Zn4HgSeTe4 (I-4) by WC -> orientationally averaged effective hole mass (harmonic average) 0.151 mₑ
BaSn2Te3 (P-3m1) by DFT-PBEsol -> orientationally averaged effective hole mass (harmonic average) 0.182 mₑ, VRH shear modulus G 23.04 GPa, isotropic Young's modulus in the Voigt–Reuss–Hill (VRH) scheme 58.16 GPa, stiffness matrix element C11 67.85 GPa, stiffness matrix element C12 17.64 GPa
CsLi2LaI6 (R3) by TASK (remark: doubtful) -> orientationally averaged effective hole mass (harmonic average) 1.720 mₑ
CuZnScSe3 (Cm) by DFT (LDA) (remark: doubtful) -> orientationally averaged effective hole mass (harmonic average) 0.789 mₑ
AlNbO4 (I41md) by DFT-PBEsol -> orientationally averaged effective hole mass (harmonic average) 1.779 mₑ, VRH shear modulus G 109.2 GPa, isotropic Young's modulus in the Voigt–Reuss–Hill (VRH) scheme 281.1 GPa, stiffness matrix element C11 422.6 GPa, stiffness matrix element C12 47.82 GPa
Sn2TeSe2S4 (C2) by SCAN -> orientationally averaged effective hole mass (harmonic average) 0.831 mₑ
MgZnCd2Te4 (Pm) by LDA+U -> orientationally averaged effective hole mass (harmonic average) 0.253 mₑ, VRH shear modulus G 15.73 GPa, isotropic Young's modulus in the Voigt–Reuss–Hill (VRH) scheme 42.31 GPa, highest Γ-point phonon frequency of the simulation cell 264.1 cm^-1, alloy formation enthalpy from the Pmc21 parent compounds MgCdTe2 and ZnCdTe2 5.407 meV atom⁻¹, Hill-averaged Poisson ratio 0.345
La2TeH4 (R-3m) by DFT-PBEsol -> orientationally averaged effective hole mass (harmonic average) 0.644 mₑ, VRH shear modulus G 41.09 GPa, isotropic Young's modulus in the Voigt–Reuss–Hill (VRH) scheme 102.7 GPa, stiffness matrix element C11 140.0 GPa, stiffness matrix element C12 43.06 GPa
Cd5SeTe4 (I-4m2) by DFT-r2SCAN -> orientationally averaged effective hole mass (harmonic average) 0.222 mₑ
Au2GeS3 (Cmc21) by DFT-PBEsol -> orientationally averaged effective hole mass (harmonic average) 0.626 mₑ, VRH shear modulus G 7.26 GPa, isotropic Young's modulus in the Voigt–Reuss–Hill (VRH) scheme 18.46 GPa, Hill-averaged Poisson ratio 0.271, polycrystalline longitudinal sound velocity 1.886 km/s
CaMgSeS (Amm2) by DFT (LDA) (remark: doubtful) -> orientationally averaged effective hole mass (harmonic average) 0.422 mₑ
BeAl2Te4 (I-4) by DFT-r2SCAN -> orientationally averaged effective hole mass (harmonic average) 0.365 mₑ
AuGaSe2 (P42/m) by DFT-PBEsol -> orientationally averaged effective hole mass (harmonic average) 0.618 mₑ, VRH shear modulus G 5.55 GPa, isotropic Young's modulus in the Voigt–Reuss–Hill (VRH) scheme 13.95 GPa, stiffness matrix element C11 12.89 GPa, stiffness matrix element C12 2.06 GPa
PdTeBr2 (P21/m) by r²SCAN+D3(BJ) -> orientationally averaged effective hole mass (harmonic average) 0.648 mₑ, highest Γ-point phonon frequency of the simulation cell 222.3 cm^-1
Ga3Al2P2Sb3 (R3m) by r²SCAN+D3(BJ) -> orientationally averaged effective hole mass (harmonic average) 0.169 mₑ
Ag2HgSnS2Se2 (C2) by HLE17 -> orientationally averaged effective hole mass (harmonic average) 0.300 mₑ